First-principles data

| Formula | Space group | System | Functional | Remark | Result |
|---|---|---|---|---|---|
| rutile tin dioxide | P4₂/mnm | N(O)-Al(Sn), charge -1, spin 1/2, about C2v symmetry, nucleus: O with 1 Al at 1.97 Å and 2 Sn at 2.04 to 2.05 Å, 2.79 Å from the atom with the most spin, mean of 4 alike | HSE | - | principal ¹⁷O hyperfine value (smallest in size) -0.60 MHz; principal ¹⁷O hyperfine value (middle in size) -0.70 MHz; principal ¹⁷O hyperfine value (largest in size) -7.19 MHz; core-polarization part of the isotropic ¹⁷O hyperfine coupling 1.52 MHz |
| amorphous Ga-Zn oxide (Ga:Zn = 5:1) | - | H atom (of a hydroxyl; nearest O at 0.972 and 2.17 Å; its O has Ga at 1.89 Å (which has 4 O), Ga at 1.92 Å (4 O)) at interstitial H (charge +1; as a hydroxyl; nearest metals Ga at 2.4 Å, Ga at 2.5 Å, Ga at 2.9 Å, Ga at 3.1 Å and Zn at 3.3 Å) | r²SCAN | such values missed their lab check, which had only other elements; a learned potential made the glass | quadrupole coupling C_Q of ²H 0.276 MHz; field-gradient asymmetry η 0.09 |
| ordered Hf₀.₅Zr₀.₅O₂ | Pc | Sr(Hf)-F(O), polar orthorhombic phase, Hf and Zr in alternate (001) planes, charge 0, spin 1/2, on the O site with 2 Hf and 1 Zr at a mean 2.11 Å, about C1 symmetry, nucleus: O with 2 Hf at 2.05 to 2.13 Å and 1 Zr at 2.17 Å, 2.71 Å from the atom with the most spin | r2SCAN on HSE06 geometries | this charge is never the stable one; the defect's images may have set the spin's place; in a test radical the isotropic part was over 25% off the all-electron value | isotropic ¹⁷O hyperfine coupling a -7.56 MHz; axial ¹⁷O hyperfine coupling b (A∥ = a + 2b) -7.32 MHz |
| added Ir atom in a-SiCN:H (H content 21 at.%) | - | charge 0, mean over cells | r²SCAN | the glass is a bond-switching model; charge or spin leaves the guest in some cells; the guest binds to a flaw of the glass in some cells | Bader charge of Ir (at the start of migration) -1.39 e; net spin moment (at the start of migration) 1 μB; distance from Ir to its nearest atom (at the start of migration) 1.86 Å; strain energy of the glass (at the start of migration) 3.62 eV |